Calculated properties

Cs2AuBr4 (I4/mmm) was studied in SevenNet-l3i5 (machine-learned potential), where its mean atomic volume equals 39.6 A^3/atom. Within DFT (LDA), MoWS2Se2 (P-6m2) (+0.5% [1-100] uniaxial strain) is found to have a mean atomic volume of 18.2 A^3/atom. Within PET-OMAD-S (machine-learned potential), Li2GeMoO6 (R-3) (at 2 GPa) is found to have a mean atomic volume of 9.4 A^3/atom. PdReTe4 (P-3m1) was studied in rev-vdW-DF2, where its mean atomic volume equals 25.3 A^3/atom.